Computed values

Formula; Symmetry; Case; Method; Result
SnSeTe; P-3m1; +1.5% biaxial strain in the (0001) plane; DFT-LDA; "energy relative to the unstrained structure 1.338 meV per atom; avg. in-plane stress (+ = tension) 0.567 GPa"
AlBP2; R3m; +1.2% shear strain between [1-100] and [0001]; GGA-PBEsol; "energy relative to the unstrained structure 0.430 meV per atom; stress in shear 0.724 GPa"
TiS; P-6m2; +1.5% shear, axes [1-100] and [0001]; MACE-MPA-0 (machine-learned potential); "energy relative to the unstrained structure 1.133 meV per atom; stress in shear 1.616 GPa"
Cu2AlBSe4; I-4; under uniaxial strain of -1.5% in the [001] direction; PET-MAD-S 1.6 (machine-learned potential); "energy relative to the unstrained structure 0.841 meV per atom; uniaxial stress (tension positive) -0.920 GPa"
C; Fd-3m; under biaxial strain of -1.5% in the (110) plane; r²SCAN; "energy relative to the unstrained structure 10.38 meV per atom; avg. in-plane stress (+ = tension) -20.22 GPa"
CaMg2CdO4; Cmmm; under biaxial strain of -3% in the (001) plane; r²SCAN+D3(BJ)-ATM; "energy relative to the unstrained structure 20.03 meV per atom; avg. in-plane stress (+ = tension) -9.576 GPa"
Ca2VAsO7; Cm; under uniaxial strain of -0.5% in the [100] direction; GGA-PBEsol; "energy relative to the unstrained structure 0.111 meV per atom; uniaxial stress (tension positive) -0.487 GPa"
MgZnSSe; P-4m2; +3% biaxial strain in (001), no Poisson relaxation; GGA-PBEsol; "energy relative to the unstrained structure 15.41 meV per atom; avg. in-plane stress (+ = tension) 3.442 GPa"
Ga2AlN3; Imm2; under biaxial strain of +1% in the (001) plane; mBEEF; "energy relative to the unstrained structure 1.607 meV per atom; avg. in-plane stress (+ = tension) 2.920 GPa"
Hf2PtSe3STe2; Cm; under biaxial strain of +3% in the (001) plane; rVV10; "energy relative to the unstrained structure 14.94 meV per atom; avg. in-plane stress (+ = tension) 2.968 GPa"
In4Se3S; R3m; -1% uniaxial strain along [11-20]; MACE-MPA-0+D3(BJ) (machine-learned potential); "energy relative to the unstrained structure 0.549 meV per atom; uniaxial stress (tension positive) -0.597 GPa"
MgCdSTe; Pmm2; -4.5% biaxial strain in (001), no Poisson relaxation; r²SCAN; "energy relative to the unstrained structure 43.85 meV per atom; avg. in-plane stress (+ = tension) -5.808 GPa"